Computed values

Crystal  Space group  Functional  Permittivity at 633 nm (ε1)  Permittivity at 633 nm (ε2)
Pd3NaGe2  Imma  r²SCAN  -0.17  16
Ca7Mg  Fm-3m  r²SCAN  -9.9  4.5